Computed values

According to HISS, WMo₂Cr₃B₆ (C2) has a theoretical bandgap of 0.00 eV. According to r2SCAN meta-GGA, Mn₂CaP₂ (P2₁/m) (remark: doubtful) has a frequency of the lowest Γ-point optical mode (negative values denote imaginary frequencies) of 112.3 1/cm. According to PET-OMAD-S (machine-learned potential), Sc₃GeTe₂ (Immm) (with the lattice vectors of Sc₃SiTe₂) (remark: without LO-TO splitting) has a highest optical phonon frequency at Γ of 254 1/cm. According to r2SCAN+D3(BJ), W3MoS2Se6 (Pmm2) has a cell parameter a of 3.264 Å, a cell parameter along the b axis of 12.92 Å, a unit-cell edge length c of 5.654 Å, a density of 8.253 g/cc, an avg. NN distance rNN of 2.486 Å and an average distance between W and its 6 nearest neighbours of 2.500 Å.